Computed values

Q: What does PBE+D3(BJ) give for an atomically thin sheet of I2 Mg1 O6 (space group P3) (layer number N = 1) (remark: doubtful)?
A: The EA is 5.84 eV.

Q: What does DFT (PBEsol) give for the Ge1 Ni1 Pt1 Si1(100) surface (space group Pmn21) (film 5.3 angstroms in thickness)?
A: The work function φ is 4.73 eV.

Task: estimate the PET-MAD-S 1.6 (machine-learned potential) result for L1₁-ordered PtCu.
Answer: formation enthalpy -0.19 eV atom⁻¹

Task: estimate the DFT (PBEsol) result for ordered InP0.6As0.4 (space group I-4m2).
Answer: θ_D^el 269.0 K

Task: estimate the rev-vdW-DF2 result for an arsenic-for-selenium substitution (site 2 of 4) in Mo3 S4 Se4 Ta1 (space group P3m1) (with 25% arsenic) (remark: doubtful: the average over energy may be far from the value at the Fermi level itself, and can even change the other way).
Answer: density of electronic states g(E) within roughly 0.4 eV on either side of the Fermi level 0.407 states/eV per atom

Task: estimate the DFT (PBEsol) result for the Co1 Ni1 Si2 Ti1(100) surface (space group I-4m2) (film 7.1 angstroms in thickness).
Answer: computed band gap E_g 0.00 eV

Q: What does DFT (r2SCAN) give for Al3 As2 Sb1 (space group Imm2)?
A: The atomic volume is 24.9 A^3/atom.

Q: What does DFT (LDA) give for the ordered KCl0.5Br0.5(11-20) surface (space group R-3m) (film 6.6 angstroms in thickness)?
A: The ionization potential is 5.73 eV.

Q: What does DFT (PBE) give for the (010) surface of Ca4CTeI2 (space group C2/m) (8.3 Å film)?
A: The average nearest-neighbor distance is 2.662 Å, the slab thickness between the outermost nuclei is 6.913 Å and the smallest interatomic separation is 2.207 Å.

Q: What does vdW-DF give for the (0001) surface plane of V3S4 (trivanadium tetrasulfide) (space group P63/m) (film 6.4 angstroms in thickness)?
A: The computed band gap E_g is 0.00 eV.

Task: estimate the DFT (PBE) result for the monoclinic zirconia(001) surface (film 10.6 angstroms in thickness).
Answer: EA 3.19 eV
Experimentally, ZrO2 (phase not stated) has an electron affinity of 2.07 eV.

Task: estimate the DFT (PBE) result for As1 Ba1 Fe2 P1 (space group I4mm).
Answer: unit-cell parameter a 3.888 Å, unit cell dimension c 12.56 Å, theoretical density 6.209 g/cm3, average nearest-neighbor distance 2.463 Å and smallest interatomic separation 2.201 Å